Al substituting for Si at the Σ9 (221)[1-10] symmetric tilt grain boundary in fluorite CoSi2, substituting for Si 2.8 Å from the boundary plane, one solute atom per 1.27 nm²
functional: r2SCAN
remark: not checked against measurements
segregation energy relative to a substitutional site in bulk CoSi2 (negative = favorable segregation): 0.05 eV

Si substituting for Co at the coincidence interface of Si-terminated CoSi2(111) with Ta-terminated WC-type TaN(0001), substituting for Co 1.4 Å from the interface plane, one antisite atom per 0.86 nm², matched at 7:12 surface cells, rotated by 10.9°, TaN strained by -2.2% and -2.2%
functional: r2SCAN
remark: not checked against measurements; an idealized interface, with no sites tried inside the TaN
segregation energy relative to a substitutional site in bulk CoSi2 (negative = favorable segregation): 0.28 eV